Calculated properties

A Zn atom (bonded to 4 O; to 5 O without the defect; 2.20 Å from the defect) at an O vacancy (charge +2; the missing O was bonded to 1 In, 1 Ga and 2 Zn; nearest metals Zn at 2.2 Å, Zn at 2.4 Å, In at 2.4 Å, Ga at 3.0 Å and In at 3.6 Å) in InGaZnO4 with an amorphous structure was studied in HSE06 on r2SCAN geometries (remark: such values missed their lab check; a learned potential made the glass; includes a lasting rearrangement of the glass), where its ⁶⁷Zn quadrupolar coupling constant C_Q equals 27.9 MHz.

A Zn atom (bonded to 4 O; 3.28 Å from the defect) at interstitial H (charge -1; as H on metal; nearest metals Ga at 1.6 Å, Zn at 2.0 Å, Zn at 2.1 Å, Zn at 3.2 Å and Zn at 3.3 Å) in non-crystalline In–Ga–Zn oxide with [In]:[Ga]:[Zn] = 1:3:6 was studied in r²SCAN (remark: such values missed their lab check; a learned potential made the glass; usually not the lowest form at this charge), where its ⁶⁷Zn quadrupolar coupling constant C_Q equals 18.7 MHz and its quadrupole asymmetry parameter η equals 0.37.

Within r²SCAN, a Zn atom (bonded to 4 O; 2.93 Å from the defect) at an O vacancy (charge +2; the missing O was bonded to 3 Ga; nearest metals Ga at 2.3 Å, Ga at 2.6 Å, Ga at 2.8 Å, Ga at 2.8 Å and Zn at 2.9 Å) in non-crystalline In–Ga–Zn oxide with [In]:[Ga]:[Zn] = 1:3:2 (remark: such values missed their lab check; a learned potential made the glass) is found to have a ⁶⁷Zn quadrupolar coupling constant C_Q of 27.9 MHz and a quadrupole asymmetry parameter η of 0.63.